r2SCAN predicts that FeCuSe3 (space group R-3) has a DOS within ~0.2 eV of EF of 0.680 states/eV per atom and a largest atomic spin magnetic moment of 1.890 μB.
LDA gives PtCuAl (space group Imma) a DOS within ~0.2 eV of EF of 0.375 states/eV per atom.
HSE06 gives Co2Ge (space group P-62m) (remark: doubtful: the cell isn't fully relaxed) a DOS within ~0.2 eV of EF of 0.128 states/eV per atom, an electron spin polarization in an energy window around EF of 99.64 % and a largest atomic spin magnetic moment of 1.845 μB.
PBEsol predicts that HfPd7 (space group Fm-3m) (at 3 GPa) has a DOS within ~0.2 eV of EF of 0.892 states/eV per atom, a Hill-averaged shear modulus GH of 74.92 GPa, an isotropic Young's modulus in the Voigt–Reuss–Hill (VRH) scheme of 201.6 GPa, an elastic modulus C11 of 271.9 GPa, an elastic modulus C12 of 190.6 GPa and an elastic modulus C44 of 112.7 GPa.
vdW-DF gives PtLi5 (space group C2/m) (on the lattice of PtAu5) a DOS within ~0.2 eV of EF of 0.383 states/eV per atom.
HSE06 gives Ru2Sn3Pb (space group Fmm2) a DOS within ~0.2 eV of EF of 0.485 states/eV per atom, a Hill-averaged shear modulus GH of 66.16 GPa, an isotropic Young's modulus in the Voigt–Reuss–Hill (VRH) scheme of 169.8 GPa, a Voigt-Reuss-Hill Poisson ratio ν_VRH of 0.283, a polycrystalline P-wave velocity of 4.517 km/s and a polycrystalline transverse sound velocity of 2.485 km/s.
MS-B86bl gives PdNb2Te6 (space group C2/m) a DOS within ~0.2 eV of EF of 0.286 states/eV per atom.
WC gives TaW3 (space group Immm) a DOS within ~0.2 eV of EF of 0.370 states/eV per atom and a mean Fermi speed of 7.864 10⁵ m/s.
OFR2 predicts that OsRuRh8 (space group P2/m) (-3% (100) biaxial strain, out-of-plane dimension fixed) (remark: doubtful: the average over energy may be far from the value at the Fermi level itself, and can even change the other way) has a DOS within ~0.2 eV of EF of 1.071 states/eV per atom.
SCAN+rVV10 predicts that HfNbPtS6 (space group P3m1) has a DOS within ~0.2 eV of EF of 0.261 states/eV per atom.
OFR2 gives Hf2Ir2Co2InGa (space group P-4m2) (+1% isotropic strain within the (001) plane) a DOS within ~0.2 eV of EF of 0.615 states/eV per atom.
PBEsol gives AlGa3AsSb3 (space group P3m1) (+1% isotropic strain within the (0001) plane) a DOS within ~0.2 eV of EF of 0.040 states/eV per atom, a strain energy of 1.881 meV atom⁻¹ and a ⟨σ∥⟩ (tension positive) of 1.179 GPa.